Calculated properties

At the transition-state theory on r²SCAN+rVV10 level, the reaction Si-O + H2 → Si-H + H-O of one molecule with one Si-O bond in densified glassy SiO2 (breaking one 1.65 Å bond, chosen for its low saddle-point energy, between an attacked Si with 4 O ligands and a leaving O linking 2 Si at an angle of 123°) (remark: not checked against measurements; the glass is a bond-switching model; no tunnelling or back reaction) shows a log10(A/s⁻¹) at 25 °C (ZPE term included in A) of 11.4, a log10 of the rate constant in s⁻¹ from the pre-reaction complex at 400 °C of -1.4, a log10 of the number of reactions per bond per second at 400 °C when equilibrated with the gas at 1 bar of -6.5, a log10(A/s⁻¹) at 400 °C (ZPE term included in A) of 11.2, a log10 of the rate constant in s⁻¹ from the pre-reaction complex at 900 °C of 3.8 and a log10 of the number of reactions per bond per second at 900 °C when equilibrated with the gas at 1 bar of -0.8.